Na$_{3}$TmSb$_{2}$ [Ia$\bar{3}$]; r2SCAN meta-GGA (remark: 4f moments left out); net spin moment 0.00 μB/atom
RbN [C2/m]; r2SCAN+rVV10; largest atomic magnetic moment 0.13 Bohr magnetons; μ$_{0M}$ 0.00 T; absolute spin polarisation at the Fermi level 0.00 %; energy change from FM to the most stable non-FM ordering -10 meV per magnetic atom
V2ReO7 [Pa-3]; HSE06 hybrid DFT; largest atomic magnetic moment 1.23 Bohr magnetons; μ$_{0M}$ 0.00 T
Tl$_{2}$Ba$_{2}$GeSe$_{5}$ [P$\bar{1}$]; r2SCAN meta-GGA; average volume per atom 32.1 Å³ per atom
CrGa$_{5}$ [P$\bar{1}$]; r2SCAN meta-GGA; crystal density 6.14 g/cm^3; cohesive energy 2.94 eV/atom; density of states at the Fermi level 0.249 per eV per atom
Zn$_{2}$OTe [P4$_{1}$2$_{1}$2]; r2SCAN+rVV10; net spin moment 0.00 μB/atom
Cd$_{2}$NiO$_{2}$(OH)$_{2}$ [R$\bar{3}$m]; r2SCAN meta-GGA; crystal density 6.32 g/cm^3; energy above the lowest-energy combination of other phases 82 meV/atom; cohesive energy 3.64 eV/atom
SrZnTe$_{2}$ [P4$_{2}$/mmc]; r2SCAN meta-GGA; net spin moment 0.00 μB/atom
Fe$_{21}$Al$_{8}$O$_{40}$ [P1]; r2SCAN+U; shear modulus of elasticity 76 GPa; Young modulus 200 GPa
TiW$_{2}$Al(211) surface [Fm$\bar{3}$m]; r2SCAN meta-GGA (remark: perhaps lowered by a distortion); specific surface energy 1.78 J m-2
Mg$_{9}$FeO$_{10}$(OH)$_{2}$ [P3m1]; HSE06 hybrid DFT; calculated smallest direct gap 2.00 eV
Si$_{3}$B$_{22}$C$_{4}$ [P1]; derived from diffusion Monte Carlo on cohesion (with LDA's fixed nodes) and from the RPA on formation and cohesion (on r2SCAN's orbitals); cohesive energy missed by the RPA 0.40 eV/atom